{"compound": "Mg30MnFeO32", "space_group": "P4/mmm", "method": "r2SCAN+U", "opposite-spin valence band edge below the VBM [eV]": 0.98, "opposite-spin conduction band edge above the CBM [eV]": 0.03}
{"compound": "orthorhombic Sr2CuTiS5", "space_group": "Cmc21, no. 36", "method": "HSE06", "calculated VBM–CBM gap [eV]": 0.00}
{"compound": "orthorhombic Mo2AsP", "space_group": "Imm2, no. 44", "method": "r2SCAN", "number of 4d electrons per molybdenum atom in filled states": 5.5, "centre of gravity of the occupied Mo 4d states with respect to the Fermi energy [eV]": -3.24, "number of 4s electrons per arsenic atom in filled states": 1.5, "centre of gravity of the occupied As 4s states with respect to the Fermi energy [eV]": -12.44, "number of 4p electrons per arsenic atom in filled states": 3.4, "centre of gravity of the occupied As 4p states with respect to the Fermi energy [eV]": -4.73}
{"compound": "RbCuMnSe2", "space_group": "I-4m2", "method": "r2SCAN", "average spin moment per Mn atom including induced moments [Bohr magnetons]": 4.82}